DFT results

According to DFT (r2SCAN), cubic perovskite caesium calcium hydride has a mean electron effective mass of 0.49 electron masses. At the DFT (r2SCAN) level, the barium strontium fluoride BaSr2F7 (C2/m) shows a mean electron effective mass of 36.00 electron masses.